Compound  System  Theory  Remark  Quadrupole coupling C_Q of ¹⁷O [MHz]  Field-gradient asymmetry η
amorphous InGaZnO4  O atom (bonded to 2 In and 1 Ga; 2.81 Å from the defect) at an O vacancy holding one H (charge +1; as H on metal; the missing O was bonded to 3 In and 1 Ga; nearest metals In at 1.9 Å, In at 2.1 Å, Ga at 2.4 Å, In at 2.4 Å and Ga at 3.3 Å)  r2SCAN meta-GGA  such values missed their lab check; a learned potential made the glass; includes a lasting rearrangement of the glass  5.17  0.68